shorted FeCAP made of (001)-oriented Pca21 Hf0.5Zr0.5O2 and Mo(110) electrodes, 8 cation layers, ordered alloy, bcc Mo lattice-matched to the film, abrupt monodomain, P measured from cubic fluorite, top interface fully V-substituted in its outermost cation plane plus an extra 1/2 O per outermost cation, polarization directed away from the top interface by r2SCAN+rVV10 (remark: not checked against measurements; sensitive to spin) → change in electron barrier height at the top interface relative to the stoichiometric interface 0.62 eV